Computed values

When TaP2NCl12 in C2/c is calculated with r2SCAN+SOC, the spin-splitting energy ΔE (VB) is 0.00 meV, the α (VB spin splitting) is 0.00 eV Å, the SOC-induced conduction-band spin splitting is 0.00 meV and the CB spin-splitting coefficient α is 0.00 eV Å.
When tetragonal beryllium phosphinate in P41212 is calculated with r2SCAN+SOC, the spin-splitting energy ΔE (VB) is 0.00 meV and the SOC-induced conduction-band spin splitting is 0.00 meV.
We ran r2SCAN+SOC on Li6Sr3Ta2O11 in Pmma and found that its spin-splitting energy ΔE (VB) is 0.00 meV, its α (VB spin splitting) is 0.00 eV Å, its SOC-induced conduction-band spin splitting is 0.00 meV and its CB spin-splitting coefficient α is 0.00 eV Å.
We ran r2SCAN+SOC on monoclinic C10H8B2N4F4 in C2/m and found that its spin-splitting energy ΔE (VB) is 0.00 meV, its α (VB spin splitting) is 0.00 eV Å, its SOC-induced conduction-band spin splitting is 0.00 meV and its CB spin-splitting coefficient α is 0.00 eV Å.